First-principles data

Q: What does HSE06 on r2SCAN geometries give for an O atom (bonded to 1 Ga and 2 Zn; to 1 Ga and 3 Zn without the defect; 2.64 Å from the defect) at an O vacancy holding one H (charge +1; as H on metal; the missing O was bonded to 1 In, 1 Ga and 1 Zn; nearest metals Ga at 1.8 Å, Zn at 2.1 Å, In at 2.4 Å, Zn at 3.0 Å and Ga at 3.5 Å) in InGaZnO4 in the amorphous phase (remark: such values missed their lab check; a learned potential made the glass; includes a lasting rearrangement of the glass)?
A: The C_Q (e²qQ/h) of ¹⁷O is 3.96 MHz.